First-principles data

Compound  Space group  Functional  Total magnetic moment per atom [μB per atom]
TiS  No. 166  DFT (r2SCAN)  0.0